First-principles data

Formula, Space group, Case, Functional, Mean outward NN displacement Δr around the defect [Å], Largest displacement magnitude among host-lattice atoms [Å]
ordered MoS₁.₅Se₀.₅, "P3̄m1, #164", "neutral vacant Se site, 36-atom cell", PBE+D3(BJ), -0.034, 0.036
Th₂N₂Se, "I4/mmm, #139", "neutral vacant Se site, 25-atom cell", r2SCAN meta-GGA, -0.013, 0.059
TlBiF4, P21, "neutral F vacancy (site 2 of 4), 24-atom cell", DFT (PBE), -0.123, 0.492
ordered GaAl₀.₅In₀.₅O₃, "R3, #146", "neutral vacant In site, 40-atom cell", DFT (PBE), 0.103, 0.370
Sn3Ge2SiN8, C2/m, "neutral Si-on-Sn antisite (6-fold site), 28-atom cell", DFT (PBEsol), -0.177, 0.197
MnTiSe₃, "P1, #1", "neutral vacant Ti site, 30-atom cell", r2SCAN+rVV10, 0.046, 0.564
MoVS₄, "P6̄m2, #187", "neutral vacant S site (next to 3 V), 24-atom cell", rev-vdW-DF2, 0.199, 0.551
ordered W₀.₅Mo₀.₅S₀.₅Te₁.₅, "P3̄m1, #164", "neutral vacant W site, 36-atom cell", rev-vdW-DF2, -0.088, 0.103